revPBE+D3(BJ) gives rhombohedral ordered CdSe0.5Te0.5 (space group R-3m) (uniaxial strain ∥ [0001]: +2.4%, transverse dimensions constant) a DOS within ~0.2 eV of E_F of 0.286 states/eV per atom, an average v_F of 4.778 10⁵ m/s, a ΔE vs. the undeformed cell of 4.032 meV per atom and a σ (uniaxial, tension positive) of 2.171 GPa.
WC gives tetragonal FePdCo2 (space group I4/mmm) (-1.2% (001) biaxial strain) a DOS within ~0.2 eV of E_F of 0.995 states/eV per atom, an average v_F of 3.111 10⁵ m/s, an electron spin polarization in an energy window around E_F of -70.28 % and a maximum local spin moment of 2.790 μ_B.